Mg-In compound Mg₈In (I4/mmm, No. 139)
functional: PET-OMat-S (machine-learned potential)
formation energy: -0.03 eV atom⁻¹

Ca₃Sc₂O₇ (calcium scandium oxide) (I4/mmm, No. 139)
functional: r²SCAN
formation energy: -2.93 eV atom⁻¹

ZrRhSb (zirconium rhodium antimonide) (F4̄3m, No. 216)
functional: PBEsol+SOC
formation energy: -1.02 eV atom⁻¹

ScTlS2 (R-3m)
functional: PET-MAD-S 1.6 (machine-learned potential)
formation energy: -1.64 eV atom⁻¹

In₃AlN₃Sb (Cm, No. 8)
functional: DFT-LDA
formation energy: -0.20 eV atom⁻¹

TiNiCuAl (P63mc)
functional: r²SCAN
formation energy: -0.44 eV atom⁻¹

AuAlS₂ (gold aluminum sulfide) (P2/c, No. 13)
functional: r²SCAN+rVV10
formation energy: -0.86 eV atom⁻¹

Zr-Ru-Ga compound ZrRu₄Ga₃ (P4/mmm, No. 123)
functional: HSE
formation energy: -0.64 eV atom⁻¹

Ta-Ru-Rh compound Ta₂RuRh (Fm3̄m, No. 225)
functional: RPA@r²SCAN
formation energy: -0.26 eV atom⁻¹

V5Ni (P2/m)
functional: PET-OMat-S (machine-learned potential)
formation energy: -0.07 eV atom⁻¹

Hg3Zn4Se7 (I-4m2)
functional: DFT-LDA
formation energy: -0.45 eV atom⁻¹

CaLaAlGaSi₂ (C2/m, No. 12)
functional: GGA-PBEsol
formation energy: -0.56 eV atom⁻¹